DFT results

Q: What does LC-ωPBE give for SnBi$_{3}$AsS$_{7}$ (#8) (remark: doubtful: it includes the strain energy of another functional's geometry)?
A: The energy relative to the composition-weighted average of SnBi$_{4}$S$_{7}$ and SnAs$_{4}$S$_{7}$ in their Cm forms is 112.9 meV/atom.